ωB97M-V/SMD//B3LYP-D4 predicts that the aqueous cleavage of the Si-O bond of Si(OH)3-OB(OH)2 (a cluster model of borosilicate glass) by HF with HCl (3 further explicit waters, etchant at 1 mol/L, its parts already together, associative path) (remark: this method missed its lab check) has a Gibbs energy barrier at 25 °C (largest rise from the reactants or any minimum reached first) of 51.4 kJ/mol and a log10 of the Eyring rate per bond in s⁻¹ (25 °C, 1 mol/L of preassociated etchant) of 3.8.
transition-state theory with Eckart tunneling on ωB97M-V//ωB97X-D3(BJ) gives gas-phase H₂S activation by RhH(CO)₃ through oxidative addition to yield RhH₂(SH)(CO)₃ (remark: this method missed its lab check on rates; may be far slower at low pressure) a log10 of the reaction probability per collision (100 °C, high-pressure limit) of -9.5, a log10 of the reaction probability per collision (200 °C, high-pressure limit) of -8.4, a log10 of the reaction probability per collision (300 °C, high-pressure limit) of -7.7 and a log10 of the reaction probability per collision (400 °C, high-pressure limit) of -7.1.
r²SCAN+rVV10 gives a Cl atom (in BCl2; bonded to B) of the adsorbed product of the step BCl3 → BCl2* + Cl* on bare (111)-oriented copper surface (areal coverage of 1.14 per square nanometer) (remark: the product may have lower forms) a bond length Cl-B of 1.82 Å and a height above the adsorbate-free surface's top heavy atom of 2.6 Å.
LAK with a full core hole on r²SCAN geometries predicts that an O atom (of a hydroxyl; neighbours In at 2.06 Å (which has 6 O), In at 2.42 Å (5 O); H at 0.983 Å; 0.98 Å from the defect) at interstitial H (charge +1; as a hydroxyl; nearest metals Ga at 2.4 Å, In at 2.6 Å, Zn at 2.9 Å, In at 3.1 Å and In at 3.2 Å) in non-crystalline In–Ga–Zn oxide with [In]:[Ga]:[Zn] = 5:1:6 (remark: such values missed their lab check; a learned potential made the glass) has a shift of the onset of the O K-edge absorption (relative to the same atom without the defect) of 1.01 eV and a shift of the centroid of the O K-edge absorption (relative to the same atom without the defect) of 0.75 eV.
LDA on rescaled PBEsol geometries predicts that a (404̄1)-oriented surface of Co (P6₃/mmc) (unreconstructed stepped surface, (101̄0) terraces with closely spaced top two planes, PBEsol minimum-energy edge termination with 8-fold coordinated Co as its least coordinated atom) (remark: not checked against measurements) has a work function of 5.2 eV. Measurements on Co (hcp, P63/mmc) find a work function of 5 eV.
LC-ωPBE-D3(BJ)/SMD//B3LYP-D4 gives Ta-N bond breaking by aqueous HF etchant on surface-oxidized Ta nitride (surface cluster model TaO(OH)₂-NHTaO(OH)₂) (explicit solvation by 3 further H2O, 1 mol dm⁻³ etchant, mechanism in which the metal first coordinates the new ligand) (remark: this method missed its lab check; the metal has fewer neighbors than in many solids, so may react far more easily than its film; the metal may hold too few waters; ωB97M-V's barriers on metals are below measured ones; forms with a further bridge, which can be much lower, were left out) a Gibbs energy barrier at 25 °C (largest rise from the reactants or any minimum reached first) of 57.8 kJ/mol and a log10 of the Eyring rate per bond in s⁻¹ (25 °C, 1 mol/L of etchant) of 2.7.
r2SCAN meta-GGA predicts that wurtzite CdS (P63mc) with Ga on 1.39% of the Cd sites (2.8×10²⁰ cm⁻³) (periodic array of neutral dopants, at the undoped r2SCAN+rVV10 lattice, no spin-orbit coupling) (remark: the same calculation in HSE06 missed its lab check) has a rise of the absorption edge (undoped host with as many electrons in rigid bands) of 0.768 eV, an optical effective mass (undoped host with as many electrons in rigid bands) of 0.305 m_e and a unscreened plasma energy (undoped host with as many electrons in rigid bands) of 1.12 eV.
HSE06 hybrid DFT predicts that the Hᵢ-Oᵢ complex in β-Ga₂O₃ (net magnetization 1 μB (q = +2), 0 μB (q = +1)) (remark: the pair isn't bound at some charges; such values missed their lab check) has an effective phonon energy (charge +2, along the +2/+1 configuration coordinate) of 29 meV, a relaxation energy (charge +1, from the geometry of charge +2) of 1.78 eV, a Huang Rhys factor (charge +1, from the geometry of charge +2) of 41, an effective phonon energy (charge +1, along the +2/+1 configuration coordinate) of 39 meV and an emission width at 0 K (electron capture at charge +2) of 0.62 eV.
PBEsol ΔSCF on r²SCAN+rVV10 geometries predicts that a Sn atom (in C2H8NOSn; bonded to O and N, and to 3 O of the surface) of the adsorbed product of the step (O)2Sn(NMe2)2* + H2O → (O)2Sn(NMe2)(OH)* + HNMe2 (earlier: Sn(NMe2)4 binds at O-H and loses NMe2 as HNMe2, then the grafted group loses NMe2 as HNMe2 to another O-H) on hydroxylated rutile-phase SnO₂(110) with 4.7 on-top OH and 4.7 bridging OH per square nanometre (areal coverage of 0.78 per square nanometer) (remark: its lab check passed, but had no case like this; one NMe2 had taken a further hydrogen beforehand, which the equation doesn't show; the product may have lower forms) has a core-level Sn 3d5/2 binding-energy shift (relative to the substrate's own line) of 0.42 eV.
ωB97M-V//r²SCAN+rVV10 predicts that the reaction H2S(g) → SH* + H* (dissociative adsorption; SH goes to the Al atom and H to the Sb atom) at two bonded surface atoms (bare Al and bare Sb) on clean (110) surface of AlSb (1.61 nm² surface cell) (remark: r2SCAN+rVV10 missed its lab check on barriers) has an activation barrier (from the adsorbed state) of 1.12 eV, a transition-state energy (relative to the separated reactants) of 0.19 eV and a reverse barrier of 0.99 eV.
HSE06 ΔSCF on r²SCAN+rVV10 geometries gives a surface Hf atom (bonded to 6 O, and to Br of the adsorbate; 1.6 Å below the adsorbate-free surface's top heavy atom; one of 3 alike) beside reacted SiBr4 (split into Br3Si (on Hf and O) and Br (on Hf)) on hydroxyl-covered monoclinic HfO₂(1̄11) with OH densities of 2.3 nm⁻² (terminal) and 2.3 nm⁻² (bridging) (areal coverage of 0.76 per square nanometer) (remark: its lab check passed, but had no case like this; other products may be lower; less sure for a transition metal in a compound) a core-level Hf 4f7/2 binding-energy shift (relative to the substrate's own line) of 0.31 eV.
LAK on r²SCAN geometries predicts that an O atom (bonded to 1 In, 1 Ga and 1 Zn; 3.61 Å from the defect) at interstitial H (charge +1; as a hydroxyl; nearest metals Ga at 2.4 Å, In at 2.5 Å, Zn at 2.6 Å, Zn at 2.7 Å and In at 3.2 Å) in non-crystalline In–Ga–Zn oxide with [In]:[Ga]:[Zn] = 2:1:3 (remark: such values missed their lab check; a learned potential made the glass; includes a lasting rearrangement of the glass) has a quadrupole coupling C_Q of ¹⁷O of 4.53 MHz.